Calculated properties

With HSE, we obtain for a vacancy of Ga next to interstitial H in CuAu-I ordered InGaAs2 (P-4m2) (an ordered alloy, in its lowest form at each charge) (remark: not checked against measurements) a relaxation volume of the defect with charge -1, electron chemical potential at the VBM of -3.5 Å^3, a relaxation volume for q = -1, EF at the CBM of -20.1 Å^3, a change in formation energy per unit tensile biaxial strain in the (001) plane for charge state -1 with the Fermi level at the valence band maximum of 2 meV/%, a formation energy change per unit tensile strain under uniaxial stress along [100] (tetragonal axes), lowest value over orientations, q = -1, EF at the valence band maximum of -5 meV/% and a formation energy change per unit tensile strain under uniaxial stress along [100] (tetragonal axes), highest value over orientations, q = -1, EF at the valence band maximum of 7 meV/%.

Calculations on the reaction O-GaMe2* + NH2 → O-GaMe(CH2)* + NH3 (hydrogen abstraction by a radical; following O-H* + GaMe3 → O-GaMe2* + CH4; the grafted Ga is bonded to one O and one OH of the surface) on α-cristobalite SiO2(101) surface with 4.9 single silanol groups/nm² (1.63 nm² cell) with HSE06-D3(BJ)//r2SCAN+rVV10 (remark: not checked against measurements; a lower path may exist; depends by tenths of an eV on whether the radical is hydrogen-bonded; depends on whether the radical takes a hydrogen bond) yield a reaction barrier with respect to the adsorbed initial state of 0.68 eV, an energy of the transition state with respect to the infinitely separated reactants of 0.15 eV, an Ea,rev (from adsorbed products) of 1.11 eV and an overall barrier Eb (biggest climb from any state to a downstream state, up to and including desorption) of 0.68 eV.

Calculations on a C atom (bonded to 3 H and Si; one of 2 alike) of intact adsorbed SiMe2(NMe2)2 on bare Ir(111) (coverage 0.98 per nm²) with RPBE ΔSCF on r2SCAN+rVV10 geometries (remark: its lab check passed, but had no case like this; the hole is probably overscreened in this small cell) yield a BE(C 1s) relative to the Fermi edge with single-line experimental calibration of 284.38 eV.

With ωB97X-D3(BJ), we obtain for the transition state of the gas-phase ligand exchange PtCl2(CO)2 + SiH2Cl2 → PtHCl(CO)2 + SiHCl3 (singlet path) a forming Si–Cl bond length of 2.50 angstrom and a Mayer bond order of the developing silicon–chlorine bond of 0.50.

With transition-state theory on optB88-vdW//r2SCAN+rVV10, we obtain for the reaction O-[C3H9Si]* + Mo(NtBu)2(NMe2)2 → O-Mo(NtBu)2(NMe2)* + [C3H9Si]NMe2 (Mo(NtBu)2(NMe2)2 = bis(tert-butylimido)bis(dimethylamido)molybdenum) at a full inhibitor layer of (dimethylamino)trimethylsilane (bound by SiMe3(NMe2) + H* → SiC3H9* + C2H7N; 2.7 per nm²) on amorphous Al2O3 with 7.2 OH per nm² (1.11 nm² cell, gas at 10 Pa) (remark: not checked against measurements; crowded by its periodic images; one patch of a glass that a learned potential made; the slab has a lower form; with estimated vibrations) an Arrhenius activation energy of the reaction from the adsorbed state at 250 °C of 2.33 eV and a log10 of the rate constant from the adsorbed state in s⁻¹ at 250 °C of -12.3.

With PBEsol + dilute-defect thermodynamics, we obtain for Si vacancy in Zr2Si (I4/mcm) (remark: the same calculation in r2SCAN missed its lab check on diffusion in compounds) an apparent activation energy of defect formation at 300 °C in the perfectly stoichiometric compound of 2.44 eV, an apparent defect formation energy at 300 °C, 0.2 at.% excess Si of 4.06 eV and an apparent defect formation energy at 300 °C, 0.2 at.% excess Zr of 0.40 eV.

With HISS, we obtain for near-interface oxygen vacancy in a-HfO2/a-In3GaZn2O8 (0.1 Å into the amorphous HfO2 from interface 1, total charge +2, reaction: H in the O vacancy + H on a nearby anion → the vacancy + H2) (remark: one path at one site in one model; the products have a lower arrangement; not checked against measurements) a reverse barrier of 0.31 eV and an energy difference between final and initial states, E_f − Ei of 0.30 eV.

Calculations on an O atom (bonded to 2 Ga and 2 Zn at 1.85 to 2.17 Å) in amorphous gallium-zinc oxide (1:2 Ga:Zn) (defect-free, quenched sample 2) with LAK on r2SCAN geometries (remark: such values missed their lab check; a learned potential made the glass) yield a ¹⁷O quadrupole coupling C_Q (eQV_zz/h) of -2.61 MHz.

With optB88-vdW//rev-vdW-DF2, we obtain for Rh(CH2CHCH2)3* → Rh(CH2CHCH2)2* + CH2CHCH2* on Rh(111) precovered with 12.7 H atoms/nm² (1.57 nm² cell) (remark: the same calculation in rev-vdW-DF2 missed its lab check on clean surfaces' barriers; any barrier to entering the layer is left out; DFT didn't follow the whole path) a transition-state energy relative to the gas-phase reactant of -0.97 eV.

Calculations on the reaction MoN(CO)* → MoN* + CO* on Mo/N-terminated β-Mo2N(001) with RPBE//rev-vdW-DF2 (remark: this method puts whole depositions too far uphill) yield a reaction energy E_rxn, non-interacting separate adsorbates of 0.30 eV.

With r2SCAN+rVV10, we obtain for a 3-atom Sb cluster on monolayer WSe2 (lowest heaped or upright form) a shortest Sb-Sb bond length in the cluster of 2.71 angstrom, a d_min to surface Se of 3.73 angstrom, a total Bader charge of the cluster of 0.05 e, a net spin magnetization of the cluster by Hirshfeld partitioning of 0.9 μB and a metal–support adhesion energy of the whole cluster, with the free cluster held in its adsorbed shape (positive if bound) of 0.41 eV.

With r²SCAN, we obtain for Ti at the Σ13 (431)[-111] symmetric tilt grain boundary in fcc Cu (substituting on the most compressed Cu site, one solute atom per 0.98 nm²) (remark: this method missed its lab check) an E_seg relative to a substitutional site in bulk Cu (negative if bound) of -0.01 eV.